First-principles data

With r2SCAN meta-GGA, we obtain for Nb2Mo3 [R-3m] (at 6 GPa) a lowest zone-centre optic mode frequency (negative when imaginary) of 207.0 cm-1. Calculations on Sc2AlN3 [Immm] (-0.5% uniaxial strain along [001]) with HLE17 yield a calculated smallest direct gap of 2.052 eV.